First-principles data

| Crystal | Space group | Functional | Electron occupation of the 5p subshell per barium atom | DOS-weighted average of E − E_F over occupied Ba 5p states [eV] | Electron occupation of the 4d subshell per silver atom | DOS-weighted average of E − E_F over occupied Ag 4d states [eV] | Electron occupation of the 5s subshell per antimony atom | DOS-weighted average of E − E_F over occupied Sb 5s states [eV] |
|---|---|---|---|---|---|---|---|---|
| Ba2AgSb3 | Fmmm | r2SCAN+rVV10 | 6.0 | -13.96 | 9.8 | -5.22 | 1.8 | -9.30 |